Simulation summary

beta-Ga2O3 in C2/m, Ta on Ga's site, on the Ga site with 6 O neighbours at a mean 2.00 Å, net spin 0 μB at charge +2 and 1 μB at charge +1 / HISS (remark: such values missed their lab check) / vertical photoionization energy for electron emission from charge state +1: 2.15 eV
oxygen vacancy near the a-HfO2/a-In3GaZn2O8 interface, 0.1 Å into the a-HfO2 from interface 1 / TASK (remark: one site in one model; one charge is only metastable; the defect moves or rebonds away from this site; a lower structure may be missing; the same calculation in HSE06 missed its lab check) / defect level (+2/0) above E_V of a-In3GaZn2O8: 2.11 eV
Ir(111) precovered with 5.0 C2H5/nm² and bearing adsorbed Ir(C2H4)2(acac), 1.61 nm² cell, acac: acetylacetonate / rev-vdW-DF2 / net atoms-in-molecules (AIM) charge of the adsorbate: 0.08 e / adsorbate-induced work function change: -0.10 eV / highest harmonic vibrational frequency of the adsorbate: 3106 cm⁻¹
aqueous-phase scission of the silicon–oxygen bond in Si(OSiH3)(OH)2-OH (a molecular model for SiO2) by the H2F3⁻ ion, explicit solvation by 3 further H2O, 1 mol dm⁻³ etchant, by an associative mechanism / PBE0-D3(BJ)/SMD//B3LYP-D4 (remark: this method missed its lab check) / effective activation Gibbs energy at 25 °C (maximum rise above the lowest preceding minimum, reactants included): 53.9 kJ/mol / lg(k/s⁻¹) per bond from Eyring theory at 25 °C and c(etchant) = 1 mol/L: 3.4
gas-phase ion-pair formation e⁻ + SiF3(SMe) → SiF3⁻ + SMe⁺ (rearranged) + e⁻ / CCSD(T)//ωB97X-D3(BJ) (remark: not checked against measurements) / thermodynamic threshold (T = 0 K): 9.52 eV
adsorbed Si3H8 splitting into adsorbed SiH3SiH2 and adsorbed SiH3 on the Si-terminated (10-12) facet of TaSi2, precovered with 7.9 CH3 nm⁻², A = 1.53 nm² / harmonic transition-state theory on rev-vdW-DF2 (remark: this method missed its lab check on clean surfaces' barriers; the surface itself rearranges; the layer rearranges into a lower form than its reference; an adsorbed state may be short-lived; it may split as it lands; the layer has a lower arrangement that the search missed; counts from the reactant's rearranged layer; the top may be too high, as its layer is in a higher form than the reactant's; further bonds break past the saddle) / log10 of the forward rate coefficient in s⁻¹ at 200 °C: -0.5 / log10 of the forward rate coefficient in s⁻¹ at 300 °C: 1.3 / log10 of the forward rate coefficient in s⁻¹ at 400 °C: 2.6
interstitial C near the interface of SiO2 with the polar 4H-SiC faces, (0001) and (000-1), 2.1 Å into the amorphous SiO2 from interface 1, the Si face, (0001), of 4H-SiC against SiO2, bonded to 1 O at charge +2, bonded to 1 H + 1 O + 1 Si at charge -1 / HSE06 (remark: one site in one model; one charge is only metastable; the defect moves or rebonds away from this site; this method missed its lab check; includes rebonding) / vertical -1 → 0 trap level referenced to the VBM of 4H-SiC: 1.56 eV / E_relax after vertical transition (-1 → 0): 2.16 eV / ΔQ (0/-1): 9.1 amu^½ Å
Pt2Al3 in P-3m1 / RPBE on rescaled r2SCAN geometries / Fermi-level density of states D(E_F) of the bulk crystal: 0.181 states/(eV atom)
SiH2OC(CH3)(CHC(CH3)(O))(ads) → SiHOC(CH3)(CHC(CH3)(O))(ads) + H(ads) on Rh(100) / optB88-vdW//rev-vdW-DF2 (remark: not checked against measurements) / reaction energy E_rxn, non-interacting separate adsorbates: -0.83 eV
aqueous [Hg(C2H8N2)(OH)]⁺, T-shaped, singlet, ligand bound by 2 amine N; ligand, in any protonation state: ethylenediamine / ωB97M-V/SMD//B3LYP-D4 with 12 explicit outer waters / net IAO charge on the outer-sphere waters: 0.01 e
hexagonal GaN in P63mc, Be interstitial at an a-type TED, Burgers vector 1/3⟨11-20⟩, line along [0001], glide plane (1-100), core structure: 5/7 ring, one defect per 10.4 Å of line / r2SCAN / distance between beryllium and its closest atom in the bulk, charge +2: 1.67 angstrom / Löwdin partial charge of Be in the bulk for the +2 charge state: 1.62 e
zinc-blende SiGe in F-43m, Y on Si's site, an ordered alloy, charge 0, spin 1/2, about Cs symmetry, nucleus: Ge with 3 Si at 2.37 to 2.39 Å and 1 Y at 2.82 Å, part of the defect and with the most spin / HSE06 (remark: sensitive to the k-mesh; rough, as it's sensitive to the k-mesh; the isotropic part lacks core polarization) / ⁷³Ge hyperfine principal value A_1 (ordered by increasing magnitude): -98.5 MHz / intermediate-magnitude principal value of the ⁷³Ge hyperfine tensor: -98.5 MHz / largest-magnitude principal value of the ⁷³Ge hyperfine tensor: -158 MHz
ferroelectric orthorhombic HfO2, complex formed by a substitutional aluminum impurity at the hafnium site and a substitutional yttrium impurity at the hafnium site, charge -1, spin 1/2, about C1 symmetry, nucleus: Hf with 7 O at 2.06 to 2.30 Å, 3.58 Å from the atom with the most spin / HSE06 (remark: this charge is never the stable one; the electron may be partly the host's own; the isotropic part lacks core polarization) / A_iso(¹⁷⁷Hf): -4.71 MHz / dipolar ¹⁷⁷Hf hyperfine coupling constant T (A∥ = a_iso + 2T): 0.32 MHz
a-InZnO (In:Zn = 1:3), Zn atom (neighbours O at 1.85, 1.87 and 2.04 Å; nearest metal Zn at 2.87 Å; 2.71 Å from the defect) at an O vacancy holding one H (charge 0; as H on metal; the missing O was bonded to 4 Zn; nearest metals Zn at 1.9 Å, Zn at 2.1 Å, Zn at 2.1 Å, Zn at 2.7 Å and Zn at 3.3 Å) / HSE06 on r2SCAN geometries (remark: a learned potential made the glass; the structure isn't a minimum in HSE06; it may ionize in a larger cell; this form is never the stable one in HSE06) / local s spin magnetization inside the PAW sphere: 0.026 electrons / p-orbital spin population in the atom's PAW sphere: 0.036 electrons / atomic d spin population ρ_d within the PAW radius: 0.012 electrons
oxygen vacancy in amorphous In–Sn–Zn–O (In:Sn:Zn = 4:1:1) / HSE06 (remark: a learned potential made the glass; not checked against measurements) / standard deviation over sites of the lowest single-hop vacancy migration barrier, charge +2: 0.35 eV
pre-reaction complex of the gas-phase ligand exchange PtHF5 + BH3 → PtH2F4 + BH2F, triplet multiplicity / PBE0-D3(BJ)//ωB97X-D3(BJ) (remark: not checked against measurements; a species has a lower, rearranged form; strong spin-orbit coupling is left out) / enthalpy change from the free reactants at 298 K: -309.8 kJ/mol